Calculations on Ga_Ge–Li_i in α-germanium (trigonal C_3v center with net charge 0, cell parameters taken from experiment) with HSE06 yield a length of the Li–Ga bond at the defect center in a supercell of 64 lattice sites with single-k-point sampling of 2.480 Å.